When InH₂F⁻(g) → InHF(g) + H⁻(g) is calculated with ωB97M-V//ωB97X-D3(BJ) (remark: not checked against measurements), the D(0 K) is 3.05 eV.

When the gas-phase dissociation Pd(PF3)3⁻ → Pd(PF3)2 + PF3⁻ is calculated with ωB97M-V//ωB97X-D3(BJ) (remark: not checked against measurements), the D(0 K) is 2.62 eV.

We ran ωB97M-V//ωB97X-D3(BJ) on the gas-phase reaction TaCl₅(PH₃)⁻ → TaCl₅⁻ + PH₃ (remark: not checked against measurements; far from the other functionals) and found that its D(0 K) is 0.43 eV.

When the gas-phase dissociation InHCl⁺ → InH + Cl⁺ is calculated with ωB97M-V//ωB97X-D3(BJ) (remark: not checked against measurements), the D(0 K) is 8.35 eV.

When the gas-phase dissociation MoCp2H⁺ → MoCpH⁺ + Cp is calculated with ωB97M-V//ωB97X-D3(BJ) (remark: not checked against measurements), the D(0 K) is 5.23 eV.

When the gas-phase dissociation TaO2I⁺ → TaOI + O⁺ is calculated with ωB97M-V//ωB97X-D3(BJ) (remark: not checked against measurements; a ground state's spin is unsure), the D(0 K) is 10.91 eV.

When the gas-phase dissociation InMe(SH)⁺ → InMe + SH⁺ is calculated with ωB97M-V//ωB97X-D3(BJ) (remark: not checked against measurements), the D(0 K) is 5.70 eV.

We ran ωB97M-V//ωB97X-D3(BJ) on the gas-phase dissociation SnH(NMe2)⁺ → SnH + NMe2⁺ (remark: not checked against measurements; a ground state's spin is unsure; the ion is taken intact, though it has a lower isomer) and found that its D(0 K) is 3.74 eV.

When the gas-phase dissociation Sb(SH)⁺ → Sb⁺ + SH is calculated with ωB97M-V//ωB97X-D3(BJ) (remark: not checked against measurements; an atom's spin-orbit lowering may be too small), the D(0 K) is 3.12 eV.

When I atom loss from gas-phase InI₃⁻ to give InI₂⁻ is calculated with ωB97M-V//ωB97X-D3(BJ) (remark: not checked against measurements), the D(0 K) is 1.66 eV.

When the gas-phase dissociation Rh(chd)⁻ → Rh⁻ + chd (chd: 1,3-cyclohexadiene) is calculated with ωB97M-V//ωB97X-D3(BJ) (remark: not checked against measurements; an atom's spin-orbit lowering may be too small), the D(0 K) is 1.28 eV.

We ran ωB97M-V//ωB97X-D3(BJ) on SnF₂(NH₂)₂⁻(g) → SnF(NH₂)₂(g) + F⁻(g) (remark: not checked against measurements) and found that its D(0 K) is 2.71 eV.

When HfHCl₂⁻(g) → HfHCl(g) + Cl⁻(g) is calculated with ωB97M-V//ωB97X-D3(BJ) (remark: not checked against measurements; spin-contaminated), the D(0 K) is 2.76 eV.

When the gas-phase dissociation Si(NMe2)3(OMe)⁺ → Si(NMe2)3⁺ + OCH3 is calculated with ωB97M-V//ωB97X-D3(BJ) (remark: not checked against measurements), the D(0 K) is 2.71 eV.

When the gas-phase dissociation BCl2(Me-amd)⁺ → BCl(Me-amd)⁺ + Cl (Me-amd: N,N'-dimethylacetamidinato) is calculated with ωB97M-V//ωB97X-D3(BJ) (remark: not checked against measurements), the D(0 K) is 1.51 eV.

We ran ωB97M-V//ωB97X-D3(BJ) on the gas-phase dissociation Si(iBu)F3⁺ → SiF3 + iBu⁺ (rearranged) (remark: not checked against measurements) and found that its D(0 K) is 0.29 eV.

We ran ωB97M-V//ωB97X-D3(BJ) on the gas-phase dissociation Al(MeCp)⁺ → Al + MeCp⁺ (remark: not checked against measurements; a ground state's spin is unsure) and found that its D(0 K) is 4.45 eV.

We ran ωB97M-V//ωB97X-D3(BJ) on the gas-phase dissociation Nb(vinyl)F4⁻ → Nb(vinyl)F3⁻ + F (remark: not checked against measurements; a ground state's spin is unsure) and found that its D(0 K) is 5.90 eV.

We ran ωB97M-V//ωB97X-D3(BJ) on the gas-phase dissociation ZnEt(OSiMe3)⁻ → ZnEt⁻ + OSiMe3 (remark: not checked against measurements; the ion is at best metastable) and found that its D(0 K) is 3.74 eV.

We ran ωB97M-V//ωB97X-D3(BJ) on the unimolecular decomposition of the isolated IrF₂(OH) cation to IrF₂ + OH⁺ (remark: not checked against measurements) and found that its D(0 K) is 5.53 eV.

When the unimolecular decomposition of the isolated SiO(OH)₂ cation to SiO(OH) + OH⁺ is calculated with ωB97M-V//ωB97X-D3(BJ) (remark: not checked against measurements), the D(0 K) is 8.03 eV.

We ran ωB97M-V//ωB97X-D3(BJ) on the gas-phase dissociation TaO(NH2)⁻ → TaO + NH2⁻ (remark: not checked against measurements) and found that its D(0 K) is 4.37 eV.

We ran ωB97M-V//ωB97X-D3(BJ) on bond cleavage in isolated Lu(OH)₂⁻ giving Lu(OH) + OH⁻ (remark: not checked against measurements) and found that its D(0 K) is 3.60 eV.

We ran ωB97M-V//ωB97X-D3(BJ) on the gas-phase reaction HfCl₂(NH₂)⁻ → HfCl₂⁻ + NH₂ (remark: not checked against measurements) and found that its D(0 K) is 4.11 eV.